Crystal	Symmetry	Case	Functional	Result	experiment
In1 Rb1 S6 Si2	I4/mcm, No. 140	gap: HSE06, wavelength: 589, thickness: 500	an independent-particle absorption spectrum (r2SCAN+rVV10, shifted to HSE06's gap)	calculated offset of the absorption edge above E_g 0.50 eV; index of refraction n for 589 nm light 2.08; birefringence (λ = 589 nm) 0.223	-
lithium scandate	I41/amd, No. 141	gap: HSE06, wavelength: 589, thickness: 500	an independent-particle absorption spectrum (r2SCAN+rVV10, shifted to HSE06's gap)	calculated offset of the absorption edge above E_g 0.63 eV; index of refraction n for 589 nm light 1.94; birefringence (λ = 589 nm) 0.009	-
SnO	Cmcm	gap: HSE06, wavelength: 589, thickness: 500	an independent-particle absorption spectrum (r2SCAN+rVV10, shifted to HSE06's gap)	calculated offset of the absorption edge above E_g 0.59 eV; optical absorption coefficient α at 589 nm 0.00 per μm; photovoltaic efficiency limit for an absorber thickness of 500 nm 8.4 %; index of refraction n for 589 nm light 2.36; birefringence (λ = 589 nm) 0.217	SnO (P4/nmm): refractive index = 2.78 (at 589 nm)
Na1 Nb1 Te2	R3m, No. 160	gap: HSE06, wavelength: 1064, thickness: 500	an independent-particle absorption spectrum (r2SCAN+rVV10, shifted to HSE06's gap)	calculated offset of the absorption edge above E_g 0.32 eV; polarization-dependent absorption edge shift 0.43 eV	-
In3AsSe3	Amm2	gap: HSE06, wavelength: 589, thickness: 500	an independent-particle absorption spectrum (r2SCAN, shifted to HSE06's gap)	calculated offset of the absorption edge above E_g 0.70 eV; polarization-dependent absorption edge shift 0.68 eV; optical absorption coefficient α at 589 nm 5.24 per μm; photovoltaic efficiency limit for an absorber thickness of 500 nm 19.3 %; index of refraction n for 589 nm light 3.04; birefringence (λ = 589 nm) 0.136	-
Bi1 Ca1 Na1 Se3	Cm, No. 8	gap: HSE06, wavelength: 1550, thickness: 500	an independent-particle absorption spectrum (r2SCAN+rVV10, shifted to HSE06's gap)	calculated offset of the absorption edge above E_g 0.21 eV; polarization-dependent absorption edge shift 0.13 eV; optical absorption coefficient α at 1550 nm 0.00 per μm; photovoltaic efficiency limit for an absorber thickness of 500 nm 20.0 %; index of refraction n for 1550 nm light 3.04; birefringence (λ = 1550 nm) 0.481	-
r-boron nitride	R3m, No. 160	gap: HSE06, wavelength: 589, thickness: 500	an independent-particle absorption spectrum (r2SCAN, shifted to HSE06's gap)	calculated offset of the absorption edge above E_g 0.55 eV; polarization-dependent absorption edge shift 0.00 eV; optical absorption coefficient α at 589 nm 0.00 per μm; photovoltaic efficiency limit for an absorber thickness of 500 nm 0.0 %; Abbe number V_d 35.4	-
Bi1 Cs1 Hg1 Se3	Cmcm, No. 63	gap: own, wavelength: 2000, thickness: 500	r2SCAN+rVV10	calculated offset of the absorption edge above E_g 0.16 eV; calculated Kane energy E_P of the lowest direct interband transition 1.53 eV; polarization-dependent absorption edge shift 0.62 eV; optical absorption coefficient α at 2000 nm 0.00 per μm; photovoltaic efficiency limit for an absorber thickness of 500 nm 27.0 %; index of refraction n for 2000 nm light 3.12	-
Ca1 Nb2 Se6 W1	P-62m, No. 189	gap: own, wavelength: 589, thickness: 500	DFT-r2SCAN	calculated offset of the absorption edge above E_g 0.18 eV; calculated Kane energy E_P of the lowest direct interband transition 0.00 eV; polarization-dependent absorption edge shift 0.71 eV; optical absorption coefficient α at 589 nm 30.02 per μm; photovoltaic efficiency limit for an absorber thickness of 500 nm 27.4 %; index of refraction n for 589 nm light 4.20	-
In1 O3 Ti1	P-31m, No. 162	-	an independent-particle absorption spectrum (r2SCAN, shifted to G0W0's gap)	calculated offset of the absorption edge above E_g 0.79 eV	-
KBr2Cl	P4/mmm	gap: HSE06, wavelength: 589, thickness: 500	an independent-particle absorption spectrum (r2SCAN+rVV10, shifted to HSE06's gap)	calculated offset of the absorption edge above E_g 0.77 eV; polarization-dependent absorption edge shift 3.13 eV; optical absorption coefficient α at 589 nm 0.00 per μm; photovoltaic efficiency limit for an absorber thickness of 500 nm 1.2 %; birefringence (λ = 589 nm) 1.236	-
F1 Ga1 S1	P-6m2, No. 187	gap: HSE06, wavelength: 589, thickness: 500	an independent-particle absorption spectrum (PBE, shifted to HSE06's gap)	calculated offset of the absorption edge above E_g 0.06 eV; polarization-dependent absorption edge shift 0.78 eV; optical absorption coefficient α at 589 nm 1.34 per μm; photovoltaic efficiency limit for an absorber thickness of 500 nm 20.9 %	-
chalcopyrite cadmium silicon arsenide	I-42d, No. 122	gap: HSE06, wavelength: 589, thickness: 500	an independent-particle absorption spectrum (r2SCAN+rVV10, shifted to HSE06's gap)	calculated offset of the absorption edge above E_g 0.26 eV; polarization-dependent absorption edge shift 0.29 eV; optical absorption coefficient α at 589 nm 2.99 per μm; photovoltaic efficiency limit for an absorber thickness of 500 nm 24.8 %	-
potassium cyanate	R-3m, No. 166	gap: HSE06, wavelength: 532, thickness: 500	an independent-particle absorption spectrum (r2SCAN, shifted to HSE06's gap)	calculated offset of the absorption edge above E_g 0.93 eV; index of refraction n for 532 nm light 1.50; birefringence (λ = 532 nm) 0.346	-
TaNbTe2I2	Cm	gap: G0W0, wavelength: 1064, thickness: 500	an independent-particle absorption spectrum (r2SCAN+rVV10, shifted to G0W0's gap)	calculated offset of the absorption edge above E_g 0.03 eV	-
As1 Na1 Te2	R-3m, No. 166	-	an independent-particle absorption spectrum (r2SCAN+rVV10, shifted to G0W0's gap)	calculated offset of the absorption edge above E_g 0.29 eV	-
Cs1 Pd1 Pt1 Se3	C2/m, No. 12	gap: own, wavelength: 589, thickness: 500	r2SCAN+rVV10	calculated offset of the absorption edge above E_g 0.09 eV; calculated Kane energy E_P of the lowest direct interband transition 0.40 eV; polarization-dependent absorption edge shift 0.17 eV; optical absorption coefficient α at 589 nm 34.74 per μm; photovoltaic efficiency limit for an absorber thickness of 500 nm 30.6 %; index of refraction n for 589 nm light 3.13	-
Tl2Bi2MgTe5	P3m1	gap: own, wavelength: 589, thickness: 500	DFT-r2SCAN	calculated offset of the absorption edge above E_g 0.32 eV; calculated Kane energy E_P of the lowest direct interband transition 0.74 eV; polarization-dependent absorption edge shift 0.14 eV; optical absorption coefficient α at 589 nm 32.78 per μm; photovoltaic efficiency limit for an absorber thickness of 500 nm 24.0 %	-
rubidium metatitanate	Cmcm, No. 63	gap: HSE06, wavelength: 589, thickness: 500	an independent-particle absorption spectrum (r2SCAN, shifted to HSE06's gap)	calculated offset of the absorption edge above E_g 0.03 eV; index of refraction n for 589 nm light 1.83; birefringence (λ = 589 nm) 0.064	-
La1 Na1 S4 Sn2	I-4m2, No. 119	gap: own, wavelength: 589, thickness: 500	an independent-particle absorption spectrum (r2SCAN, shifted to r2SCAN+rVV10's gap)	calculated offset of the absorption edge above E_g 0.15 eV; polarization-dependent absorption edge shift 1.05 eV; optical absorption coefficient α at 589 nm 28.83 per μm; photovoltaic efficiency limit for an absorber thickness of 500 nm 8.7 %; index of refraction n for 589 nm light 3.73; birefringence (λ = 589 nm) 0.396	-
LiGeSbTe3	P3m1	gap: own, wavelength: 589, thickness: 500	r2SCAN+rVV10	calculated offset of the absorption edge above E_g 0.12 eV; calculated Kane energy E_P of the lowest direct interband transition 2.28 eV; index of refraction n for 589 nm light 5.17; birefringence (λ = 589 nm) 1.727	-
HfSnS3	Pnma	gap: G0W0, wavelength: 589, thickness: 500	an independent-particle absorption spectrum (r2SCAN, shifted to G0W0's gap)	calculated offset of the absorption edge above E_g 0.47 eV; index of refraction n for 589 nm light 2.91; birefringence (λ = 589 nm) 0.142	-
Hg1 K1 Te3 Y1	Cmcm, No. 63	gap: own, wavelength: 2000, thickness: 500	r2SCAN+rVV10	calculated offset of the absorption edge above E_g 0.26 eV; calculated Kane energy E_P of the lowest direct interband transition 1.04 eV; polarization-dependent absorption edge shift 0.21 eV; optical absorption coefficient α at 2000 nm 0.00 per μm; photovoltaic efficiency limit for an absorber thickness of 500 nm 26.8 %; index of refraction n for 2000 nm light 2.90	-
Bi4 O7	P-1, No. 2	gap: HSE06, wavelength: 589, thickness: 500	an independent-particle absorption spectrum (r2SCAN+rVV10, shifted to HSE06's gap)	calculated offset of the absorption edge above E_g 0.25 eV; index of refraction n for 589 nm light 2.60; birefringence (λ = 589 nm) 0.105	-
Au1 C4 N4 Tl1	C2/m, No. 12	gap: own, wavelength: 589, thickness: 500	DFT-r2SCAN	calculated offset of the absorption edge above E_g 0.20 eV; calculated Kane energy E_P of the lowest direct interband transition 0.90 eV; polarization-dependent absorption edge shift 0.73 eV; optical absorption coefficient α at 589 nm 0.00 per μm; photovoltaic efficiency limit for an absorber thickness of 500 nm 0.0 %; index of refraction n for 589 nm light 1.85	-
As1 Na1	P21/c, No. 14	gap: G0W0, wavelength: 589, thickness: 100	an independent-particle absorption spectrum (r2SCAN, shifted to G0W0's gap)	calculated offset of the absorption edge above E_g 0.06 eV; index of refraction n for 589 nm light 3.42; birefringence (λ = 589 nm) 0.648	-
As1 Cs1 H2	Amm2, No. 38	gap: HSE06, wavelength: 589, thickness: 500	an independent-particle absorption spectrum (r2SCAN+rVV10, shifted to HSE06's gap)	calculated offset of the absorption edge above E_g 1.10 eV; polarization-dependent absorption edge shift 0.66 eV; optical absorption coefficient α at 589 nm 0.00 per μm; photovoltaic efficiency limit for an absorber thickness of 500 nm 2.7 %; index of refraction n for 589 nm light 2.08; birefringence (λ = 589 nm) 0.041	-
B2 Be1 Ca1 O5	I-4, No. 82	gap: HSE06, wavelength: 589, thickness: 500	an independent-particle absorption spectrum (r2SCAN, shifted to HSE06's gap)	calculated offset of the absorption edge above E_g 0.86 eV; polarization-dependent absorption edge shift 1.15 eV; optical absorption coefficient α at 589 nm 0.00 per μm; photovoltaic efficiency limit for an absorber thickness of 500 nm 0.0 %; index of refraction n for 589 nm light 1.52; birefringence (λ = 589 nm) 0.018	-
Rb3BN2	C2/c	gap: HSE06, wavelength: 589, thickness: 500	an independent-particle absorption spectrum (r2SCAN, shifted to HSE06's gap)	calculated offset of the absorption edge above E_g 0.96 eV; polarization-dependent absorption edge shift 0.33 eV; optical absorption coefficient α at 589 nm 0.00 per μm; photovoltaic efficiency limit for an absorber thickness of 500 nm 2.5 %; index of refraction n for 589 nm light 1.90; birefringence (λ = 589 nm) 0.188	-